1. hexagonal SrTa4O11 (No. 182), point defect P_O (site 2 of 3), substitution level 1/22: PBEsol+SOC net magnetic moment of the simulation cell (spin only) 1.006 Bohr magnetons, largest single-site spin moment (m_max) 0.337 Bohr magnetons, maximum on-site orbital magnetic moment (absolute value) 0.010 Bohr magnetons